First-principles data

We ran DFT-PBEsol on MgZnO2 [P3m1] and found that its calculated largest spacing between adjacent energy levels near the Fermi level is 1.274 eV and its calculated energy of the lowest unoccupied state relative to the highest occupied state is 1.274 eV. In the lab, Mg0.5Zn0.5O (alloy) shows a band gap of 4.5 eV (film).